InGaS2 in R3m, on the lattice of InGaSe2 by PBE+D3(BJ) (remark: without LO-TO splitting) -> highest Γ-point phonon frequency 295 1/cm